{"compound": "am-SiO2 with 4.1 F per nm² of surface", "system": "ligand transfer F* + AlCl(CH3)2 → Cl* + AlF(CH3)2, which hands Cl to a top Si atom (originally bonded to 3 O and 1 F), surface area of 1.45 nm² per cell", "method": "RPBE//r2SCAN+rVV10", "remark": "r2SCAN+rVV10 missed its lab check on barriers; a higher saddle may lie on the way; one patch of a glass that a learned potential made", "activation barrier (from the adsorbed state) [eV]": 0.68, "transition-state energy (relative to the separated reactants) [eV]": 0.81, "overall barrier (largest rise from any state to a later one, desorption included) [eV]": 0.81}